Computed values

According to a learned potential, which relaxed it where DFT didn't, NiPt4GaAs (P4/mmm) has a volume, as a learned potential alone relaxes it of 14.75 Å³ per atom, a formation energy, as a learned potential alone relaxes it of -0.387 eV per atom and an energy above rivals, as a learned potential alone relaxes it of 46 meV per atom. According to r²SCAN, static, by perturbation theory, LiAl(TeO3)2 (P3m1) has a powder's static d of 3.71 pm/V and a static d for like polarisations in the best direction of 4.49 pm/V. According to r²SCAN, Cu2P2SeS (Cc) has a static dielectric constant of 13.8. According to HSE06+D3, CuSi2P3 (Cc) has a volume of 17.3 Å³ per atom. According to r²SCAN, LiCu2VS4 (P-42m) (temperature: 300) has a mean lattice thermal conductivity with one isotope of each element at 300 K by the Boltzmann equation in r2SCAN of 5.80 W/(m K), a share of the heat-carrying phonons' scattering that is by four-phonon collisions at 300 K by the Boltzmann equation in r2SCAN of 14 % and a free path beyond which half of the heat is carried at 300 K by the Boltzmann equation in r2SCAN of 39.7 nm. According to r²SCAN, BaAl2Te4 (I422) (temperature: 300, carriers: electrons, doping: 19) has an electronic permittivity, as AMSET was given it of 6.2. According to optB86b-vdW, Li2Ta3S6 (C2/m) (no spin) has a density of 6.72 g/cm³ and a states at Fermi level of 0.293 per eV per atom. At the r²SCAN level, SrMg3Hg (P4/nmm) shows a density of 4.51 g/cm³, an energy above competing phases of -13 meV/atom, a cohesive energy of 1.75 eV/atom and a states at Fermi level of 0.37 per eV per atom.